compound & case & functional & remark & result \\
\hline
a free-standing (101) film of 4 cation layers cut from polar orthorhombic (Pca21) Hf0.5Zr0.5O2 & polar axis c, Hf and Zr in alternate planes, 1×2 cell, with 1 × (O²⁻ added on the positive face and O²⁻ taken off on the negative face) per 74 Å² cell & PBEsol on r2SCAN+rVV10 geometries & not checked against measurements; the bare film is only metastable; it may have no barrier to the lower form; only metastable & reaction energy ΔEr for placing charges on the bare slab's two surfaces (per pair, exothermic if negative) -0.406 eV \\
outward hydrogen transport at the (101̄1)-oriented ruthenium surface & absorbed H (up to 2.15 Å deep) to adsorbed, each in its lowest-energy site, 1.5 atoms/nm² & r2SCAN+rVV10 on rescaled rev-vdW-DF2 geometries & the same calculation in rev-vdW-DF2 missed its lab check & overall activation barrier Ea (not ZPE-corrected) 0.51 eV \\
hydrogenated amorphous silicon carbonitride (a-SiCN:H, 21 at.% H, Si₄₆N₃₂C₂₆H₂₈ cell) & reaction Si-H + HBr → Si-Br + H2 of one molecule with one Si-H bond, at one 1.49 Å bond picked for a low transition state, with the attacked Si bonded to H at 1.49, N at 1.77, C at 2.01 and C at 2.08 Å, and the leaving H to 1 Si & r2SCAN+rVV10 & this method missed its lab check on reaction energies; the glass is a bond-switching model; this glass's gap and easiest reactions may be those of defects; the molecule splits at another bond first & overall reaction energy from the separated molecule and glass to the reacted glass and gaseous by-product (negative if exothermic) -0.77 eV \\
YAG (yttrium aluminum garnet) & Co_Y defect & r²SCAN & - & nearest-neighbor Co-O distance (charge state 0) 2.05 angstrom; magnitude of the Co displacement from its lattice site for defect charge 0 0.38 angstrom; nearest-neighbor Co-O distance (charge state -2) 2.10 angstrom; magnitude of the Co displacement from its lattice site for defect charge -2 0.62 angstrom \\
amorphous In-Zn oxide (In:Zn = 2:1) & In atom (bonded to 6 O at 2.09 to 2.36 Å), defect-free, quenched sample 5 & r²SCAN & such values missed their lab check, which had only other elements; a learned potential made the glass & QCC C_Q for In-115 201 MHz; ηQ 0.82 \\
amorphous SiO₂ with 4.1 OH/nm² & band of the Si-O stretch of O bonded to Hf and Si (mixed with the bend of OH bonded to Si; motion of the slab's own bonds; the lower in wavenumber of 2 such; 2 modes per cell) at the reacting site after the step O-H* + O-Hf(NEtMe)3* → (O)2Hf(NEtMe)2* + HNEtMe (earlier: Hf(NEtMe)4 binds at O-H and loses NEtMe as HNEtMe), cell covering 1.5 square nanometres & rev-vdW-DF2 & such values missed their lab check in r2SCAN+rVV10; one small patch, and a learned potential made the glass; the product may have lower forms & harmonic band position averaged over modes with intensities as weights 939 cm^-1 \\
rutile cell of 16 TiO₂ formula units in which 1 Ga and 1 P occupy Ti sites & most stable of the configurations tested, unstressed, P1 space group & r2SCAN+rVV10 & not checked against measurements; the rutile cell can't hold a distortion that may lower it & average Ti–ligand bond length 1.940 angstrom; minimum first-shell bond length R_min of Ti 1.733 angstrom; effective coordination number of Ti 5.6; greatest distance of any Ti atom from its ideal site 0.24 angstrom; average P–ligand bond length 1.557 angstrom; minimum first-shell bond length R_min of P 1.552 angstrom \\
Al on In's site with added F near the interface of amorphous HfO2 on amorphous In2O3 & 0.3 Å into the amorphous In2O3 from interface 1 & HSE06 & one site in one model; its depth differs with its charge; this method missed its lab check & a_iso (17O, atom with the most spin, q = 0) -72.9 MHz \\
(0001)-oriented β-Si₃N₄ with surface concentrations of 6.0 × 10¹⁴ NH₂/cm² and 6.0 × 10¹⁴ NH/cm² & C atom (in a molecule with no bond to the surface; bonded to 3 H and C; one of 4 alike) of intact adsorbed Zr(NEtMe)4, surface concentration Γ = 0.67 nm⁻² & r2SCAN on r2SCAN+rVV10 geometries & - & net Bader charge of the carbon atom in the ground state 0.09 e; Bader charge on C in the core-hole state, including the charge of the hole -1.07 e; adsorbate's uptake of Bader electrons in response to core ionisation (overstates the charge transfer) 0.05; range of initial-state C 1s core-level shifts among like atoms (max − min) 0.29 eV \\
a single Ga adatom on monolayer 1T-PtSe2 & - & r2SCAN+rVV10 & may depend on the cell and k-mesh & adatom–Se bond length (shortest) at the most stable site 2.78 angstrom; adsorption height at the most stable site, measured from the clean surface's topmost atom 1.82 angstrom; q_Bader at the most stable adsorption site 0.56 e; unsigned Hirshfeld spin moment of the adatom in its ground-state adsorption site 0.00 μ_B \\
the gas-phase protolysis Sn(CH3)Cl3 + HCl → SnCl4 + CH4 & - & CCSD(T)//ωB97X-D3(BJ) & - & 298 K reaction enthalpy -65.7 kJ/mol \\
Li at an W site in a-W₃₆Si₁₄N₅₀ & site-averaged & PBEsol on r2SCAN geometries & not checked against measurements; a learned potential made the glass; only 1 site gave a value; sites were chosen for an easy hop of the host's atom & dopant–vacancy pair binding energy, adjacent W vacancy, positive if attractive -0.16 eV; excess activation energy of vacancy-mediated hopping over W's own (hop barrier difference less vacancy binding) -1.04 eV \\
bare (111)-oriented aluminum surface & ordered monolayer of the alkyne C8H6 (R-C≡CH → RCC* + ½ H2, R = phenyl) & optB88-vdW on rev-vdW-DF2 geometries & this kind of calculation missed its lab check & SAM packing density with the lowest energy per adsorbate (3.63 vs 4.15 vs 4.84) 4.15 molecules/nm² \\
gallium(III) nitride (GaN) & Li_Ga-O_N associate, charge +1, spin 1, about C1 symmetry, nucleus: Ga with 4 N at 1.93 to 1.95 Å, 1.95 Å from the atom with the most spin, the 2nd highest in isotropic coupling's size of 3 such & PBEsol on HSE06 geometries & the isotropic part lacks core polarization & gallium-69 contact hyperfine constant -35.2 MHz; Ga-69 dipolar hyperfine constant A_dip (A∥ = A_iso + 2A_dip) 0.95 MHz \\
the gas-phase insertion Pt(MeCp)(CH3)3 + GeH2 → Pt(GeH2CH3)(MeCp)(CH3)2 & - & transition-state theory with Eckart tunneling on ωB97M-V//ωB97X-D3(BJ) & this method missed its lab check on rates; part of the path wasn't followed, so the barrier may be higher; overstated, as the saddle lies below the reactants; may be far slower at low pressure & log10(k∞/k_coll) at 100 °C -5.1; log10(k∞/k_coll) at 200 °C -5.0; log10(k∞/k_coll) at 300 °C -5.0; log10(k∞/k_coll) at 400 °C -4.9 \\
rutile stannic oxide & Zn_Sn-V_O associate, charge +1, spin 1/2, about Cs symmetry, nucleus: Sn with 6 O at 2.01 to 2.08 Å, 4.72 Å from the atom with the most spin & DD-PBE0 on HSE06 geometries & - & Voronoi spin population of the atom 0.000 electrons \\